DFT results

| compound | space group | system | theory | work function [eV] |
|---|---|---|---|---|
| AcTe(100) surface | Fm$\bar{3}$m | - | r2SCAN+rVV10 | 2.60 |
| Ga$_{2}$Th(11$\bar{2}$0) surface | P6/mmm | - | GGA-PBE | 4.04 |
| Au$_{2}$IrY$_{2}$(001) surface | I4/mmm | - | r2SCAN+rVV10 | 4.59 |
| B$_{2}$NiW$_{2}$(011) surface | Immm | spin-paired calculation | r²SCAN | 4.70 |
| DyRhSi(201) surface | Pnma | - | r²SCAN | 3.63 |
| rock-salt SeY(100) surface | - | - | r2SCAN+rVV10 | 2.76 |
| S$_{3}$SrTeZr$_{2}$(001) surface | I4/mmm | - | r2SCAN+rVV10 | 4.55 |
| GePrTi(001) surface | P4/nmm | - | r²SCAN | 2.53 |
| BaTh4Pt5 | Cmcm | (010) surface | r2SCAN+rVV10 | 2.35 |
| NiScSi$_{3}$(111) surface | Cmmm | spin-paired calculation | r²SCAN | 4.24 |
| cubic antiperovskite AuCa$_{3}$N(110) surface | - | - | r2SCAN+rVV10 | 2.78 |
| LaIrGa | P4/nmm | (001) surface | r²SCAN | 2.28 |